Simulation summary

HSE06 hybrid DFT run on W5S7Se3, Te substituting for S (site 3 of 7) in a sheet, 1 in 14 (remark: doubtful) finished: valence band maximum below the vacuum level = 5.76 eV
r2SCAN meta-GGA run on Sn₅GeSi₅C [Cm, no. 8] finished: volume per atom = 24.0 Å³ per atom
r2SCAN+rVV10 run on BaMnS₂O₈ [P321, no. 150] finished: largest atomic spin magnetic moment = 4.433 μ_B
DFT (PBEsol) run on Hf₄InN₃ [P6₃/mmc, no. 194], O at the N position (site 2 of 2), substituted fraction x = 1/18 finished: density of states within about 0.4 eV of the Fermi energy = 0.280 states/eV per atom
optB88-vdW run on Mg₈La(1 1 0) surface [I4/mmm, no. 139], thickness t = 6.8 Å (remark: doubtful: it includes the strain energy of another functional's geometry) finished: surface energy = 0.66 J m-2
optB88-vdW run on Hf₂Ge [I4/mcm, no. 140], Mg at the Hf position, substituted fraction x = 1/16 finished: density of states within about 0.4 eV of the Fermi energy = 0.524 states/eV per atom
DFT-LDA run on Cu₃In₇ [Im3̄m, no. 229], neutral Cu on the In site (4-fold site), 40 atoms/cell finished: density of states within about 0.4 eV of the Fermi energy = 0.387 states/eV per atom
HSE06 hybrid DFT run on Au₂GaSn₂ [Cmc2₁, no. 36] finished: density of states within about 0.2 eV of the Fermi energy = 0.214 states/eV per atom
AM05 run on Ba₄BiSe₂ [I4₁/amd, no. 141] (remark: doubtful: the average over energy may be far from the value at the Fermi level itself, and can even change the other way) finished: density of states within about 0.4 eV of the Fermi energy = 0.641 states/eV per atom
r2SCAN meta-GGA run on L12 MnPt3 [Pm-3m], Nb substituting for Pt, 1 in 24 (remark: doubtful) finished: total spin magnetic moment of the cell = 35.94 μ_B
r2SCAN+SOC run on Ba₅InSi₂ [Fmmm, no. 69], Al at the In position, substituted fraction x = 1/4 finished: density of states within about 0.4 eV of the Fermi energy = 0.818 states/eV per atom
MACE-MPA-0 (machine-learned potential) run on Pd2AuAg2In2 [C2/m], (100) surface, 9.1 Å film finished: surface energy = 0.80 J m-2